Computed values

compound	system	method	remark	shift of the vacuum level from the unmodified surface, relative to the potential deep in the slab [eV]
initially bare m-WO3(001) after substitution of 3.7 O/nm² by 2 F per O removed	simulation cell with a 1.08 nm² cross-section parallel to the surface	rev-vdW-DF2//r2SCAN+rVV10	a rebuilt layer, which a real surface needn't reach	1.05